{"formula": "CuAlSnS4", "sg": "Imma", "case": "holes", "xc": "r2SCAN + spin-orbit coupling", "remark": "The undoped crystal's own electrons and holes change the coefficient by 10 μV/K or more up to 10¹⁸ per cm³ at 600 K and up to 10¹⁹ at 900 K, and the second set's often at heavier doping and lower temperature too. Those values, of which some even have their sign reversed, hang on the gap, and on giving electrons and holes the same relaxation time. r2SCAN usually makes a gap too narrow. HSE06 gives these bands a gap of 1.46 eV", "thermopower at room temperature for a doping level of 1e+18 cm⁻³ [μV K⁻¹]": 700, "thermopower at room temperature for a doping level of 1e+19 cm⁻³ [μV K⁻¹]": 501, "thermopower at room temperature for a doping level of 1e+20 cm⁻³ [μV K⁻¹]": 304, "thermopower at room temperature for a doping level of 1e+21 cm⁻³ [μV K⁻¹]": 117}